Calculated properties

- Si–Ge bond cleavage in Si(GeH3)(OH)2-GeH3 (SiGe cluster model) by HF with HCl in aqueous solution, associative route in 1 M pre-associated etchant with 3 extra explicit solvent waters: r²SCAN-D4/SMD//B3LYP-D4 (remark: this method missed its lab check) Gibbs free energy of association of the separated reactants into the reactant complex at 25 °C 12.6 kJ mol⁻¹, ΔG at 25 °C from the separated reactants to the first transition state (Si–F bond formation with hydrogen transfer) 61.7 kJ mol⁻¹, relative free energy ΔG of the adduct IM1 at 25 °C (separated reactants taken as zero) 50.6 kJ mol⁻¹, ΔG‡(TS2) with respect to the separated reactants for Si–Ge bond scission at 25 °C 69.0 kJ mol⁻¹, free energy of intermediate 2, with the bond cleaved and a new group on the centre, relative to the isolated reactants at 25 °C 52.0 kJ mol⁻¹, Gibbs free energy change from the separated reactants to the product complex at 25 °C -89.3 kJ mol⁻¹
- diamond cubic silicon (Fd-3m), Ga_Si-v_Si associate, charge 0, spin 1/2, about Cs symmetry, nucleus: Ga with 3 Si at 2.37 to 2.38 Å, part of the defect, 4.06 Å from the atom with the most spin: PBEsol on HSE06 geometries spin-up minus spin-down electron count in the atom's Voronoi cell 0.008 electrons
- the gas-phase dissociation GeMe2(OMe)2 → GeMe2(OMe) + OCH3: r²SCAN-D4//ωB97X-D3(BJ) (remark: not checked against measurements) bond dissociation energy (BDE) at 0 K 3.76 eV
- Se vacancy with added N near the interface of amorphous HfO2 on monolayer WSe2, z = 1.6 Å into the WSe2 monolayer, with z = 0 at interface 1: HSE06+D3(BJ) (remark: one site in one model) net spin magnetic moment in charge state +1 0.00 Bohr magnetons, nearest-neighbor distance of the N atom, to W, charge state +1 1.964 Å, partial charge of the nitrogen atom from intrinsic atomic orbitals, charge state +1 -0.64 e
- reaction of adsorbed cyclo[C(CHCH)CCHCHCH] with adsorbed O to adsorbed cyclo[C(CCH)CCHCHCH] and OH on Ir(211): r²SCAN+rVV10//rev-vdW-DF2 (remark: the same calculation in rev-vdW-DF2 missed its lab check) transition-state energy relative to the separately adsorbed reactants 2.40 eV
- short-circuited Ir(111)/HfO2(001)/Ir(111) capacitor with a polar Pca2_1 film, 8 cation planes thick, fcc Ir strained to fit the film, abrupt single-domain model, polarization counted from cubic fluorite, at the interface that the polarization points toward: r²SCAN+rVV10 (remark: not checked against measurements; the electrode is strained by up to 6.4%) distance between the film's outermost cation plane and the first electrode plane 2.44 Å, vertical buckling in the electrode's terminating layer at the interface 0.04 Å, Q_Bader/A of the electrode's nearer half -2.12 e/nm², Bader atomic charge averaged over the film's outermost O atoms -1.18 e, max. height of film O above the film's terminating cation layer 0.34 Å
- reactant complex of the gas-phase ligand exchange Ni(tmeda)Cl2 + AlH3 → NiH(tmeda)Cl + AlH2Cl, triplet; tmeda: tetramethylethylenediamine: ωB97X-D3(BJ) Al–Cl distance (bond formed in the reaction) 2.35 Å, Al–Cl Mayer BO (bond made in the reaction) 0.56
- amorphous InGaZnO4 (cooled at 270 K/ps), O atom (bonded to 1 In, 1 Ga and 1 Zn; 3.05 Å from the defect) at interstitial H (charge -1; as H on metal; nearest metals In at 1.8 Å, In at 1.9 Å, In at 2.6 Å, Zn at 3.2 Å and In at 3.6 Å): r²SCAN (remark: such values missed their lab check; a learned potential made the glass; usually not the lowest form at this charge) C_Q(¹⁷O) 4.63 MHz, EFG asymmetry parameter η 0.85
- FeSi-type PdGa: r²SCAN + Boltzmann transport with electron-phonon scattering (remark: this method missed its lab check on Hall coefficients for a constant mean free path) weak-field ordinary Hall coefficient at 295 K 1.58 ×10⁻¹⁰ m³/C, phonon-limited Hall mobility μH at 295 K 11 cm²/(V s)
- alpha-quartz silica, N_O-N_O associate, charge -1, spin 1/2, about C1 symmetry, nucleus: Si with 1 N at 1.63 Å and 3 O at 1.64 to 1.65 Å, 3.56 Å from the atom with the most spin: HSE06 (remark: HSE06, which gave the structure, may spread the hole too far; the isotropic part lacks core polarization) A_iso(²⁹Si) 13.2 MHz, silicon-29 dipolar hyperfine coupling constant (A∥ − A_iso)/2 -1.99 MHz
- substitutional Si (Ni site) at the (011) twin boundary of NiSi in the MnP structure, solute coverage 1.51 atoms/nm²: PBEsol (remark: not checked against measurements) E_seg at the most stable site vs. the same site type in bulk NiSi (negative if bound) -0.39 eV
- one In atom on free-standing monolayer 1H-WSe2 with one Se vacancy in the upper face: HSE06+rVV10 on r²SCAN+rVV10 geometries (remark: not checked against measurements) penetration barrier from above, relative to the landing site 6.12 eV, bottom-to-top penetration barrier (Eb) from the as-landed adsorbed state 5.22 eV